DFT results

TASK on r2SCAN+rVV10 geometries predicts that 2H-phase MoSe2 (P63/mmc) with 4.17% Zr-for-Mo substitution (dopant concentration 6.7×10²⁰ cm⁻³) (bulk layered structure, periodically repeated neutral impurities, r2SCAN+rVV10 lattice of the pure host, spin-orbit coupling not included) (remark: not checked against measurements; its carriers are neither clearly free nor bound) has an energy of the conduction-band valley at fractional position 0.25 along the K→H line relative to the conduction-band minimum, undoped host of 0.032 eV, a shift on doping of the conduction valley located 0.25 of the way from K to H relative to the conduction band minimum of 0.022 eV and an energy of the K valence-band valley below the valence-band maximum in the undoped host of 0.330 eV. r2SCAN on r2SCAN+rVV10 geometries predicts that 2H-phase MoSe2 (P63/mmc) with 1% S-for-Se substitution (dopant concentration 3.2×10²⁰ cm⁻³) (bulk layered structure, periodically repeated neutral impurities, r2SCAN+rVV10 lattice of the pure host, spin-orbit coupling not included) (remark: not checked against measurements) has an energy of the conduction-band valley at fractional position 0.25 along the K→H line relative to the conduction-band minimum, undoped host of 0.179 eV, a shift on doping of the conduction valley located 0.25 of the way from K to H relative to the conduction band minimum of -0.010 eV, an energy of the K valence-band valley below the valence-band maximum in the undoped host of 0.323 eV and a change in the K-point valence valley depth below the VBM due to doping of 0.007 eV. TASK on r2SCAN+rVV10 geometries predicts that 2H-WSe2 (P63/mmc) doped on the Se site to Cl/(Cl + Se) = 6.25% (2.0×10²¹ cm⁻³) (bulk layered structure, periodically repeated neutral impurities, r2SCAN+rVV10 lattice of the pure host, spin-orbit coupling not included) (remark: not checked against measurements) has an energy of the conduction-band valley at fractional position 0.25 along the K→H line relative to the conduction-band minimum, undoped host of 0.096 eV, a shift on doping of the conduction valley located 0.25 of the way from K to H relative to the conduction band minimum of 0.170 eV, an energy of the K valence-band valley below the valence-band maximum in the undoped host of 0.222 eV and a change in the K-point valence valley depth below the VBM due to doping of -0.048 eV. HSE06 on r2SCAN+rVV10 geometries predicts that 2H-phase WS2 (P63/mmc) with 2.08% C-for-S substitution (dopant concentration 7.7×10²⁰ cm⁻³) (bulk layered structure, periodically repeated neutral impurities, r2SCAN+rVV10 lattice of the pure host, spin-orbit coupling not included) (remark: not checked against measurements) has an energy of the conduction-band valley at fractional position 0.25 along the K→H line relative to the conduction-band minimum, undoped host of 0.123 eV and a shift on doping of the conduction valley located 0.25 of the way from K to H relative to the conduction band minimum of -0.097 eV. TASK on r2SCAN+rVV10 geometries gives 2H-WSe2 (P63/mmc) doped on the Se site to Te/(Te + Se) = 6.25% (2.0×10²¹ cm⁻³) (bulk layered structure, periodically repeated neutral impurities, r2SCAN+rVV10 lattice of the pure host, spin-orbit coupling not included) (remark: not checked against measurements) an energy of the conduction-band valley at fractional position 0.25 along the K→H line relative to the conduction-band minimum, undoped host of 0.096 eV, a shift on doping of the conduction valley located 0.25 of the way from K to H relative to the conduction band minimum of 0.110 eV, an energy of the K valence-band valley below the valence-band maximum in the undoped host of 0.222 eV and a change in the K-point valence valley depth below the VBM due to doping of -0.023 eV. r2SCAN on r2SCAN+rVV10 geometries gives 2H-WS2 (P63/mmc) with N on 1% of the S sites (3.7×10²⁰ cm⁻³) (bulk layered crystal, periodic array of neutral dopants, at the undoped r2SCAN+rVV10 lattice, no spin-orbit coupling) (remark: not checked against measurements) an energy of the conduction-band valley at fractional position 0.25 along the K→H line relative to the conduction-band minimum, undoped host of 0.169 eV and a shift on doping of the conduction valley located 0.25 of the way from K to H relative to the conduction band minimum of -0.042 eV. LAK on r2SCAN+rVV10 geometries predicts that 2H-phase WS2 (P63/mmc) with 4.17% Mn-for-W substitution (dopant concentration 7.7×10²⁰ cm⁻³) (bulk layered crystal, periodic neutral dopants, undoped r2SCAN+rVV10 lattice, site symmetry mm2, no SOC) (remark: not checked against measurements; another form is close in energy, and other methods may prefer it) has an energy of the conduction-band valley at fractional position 0.25 along the K→H line relative to the conduction-band minimum, undoped host of 0.164 eV and a shift on doping of the conduction valley located 0.25 of the way from K to H relative to the conduction band minimum of -0.051 eV.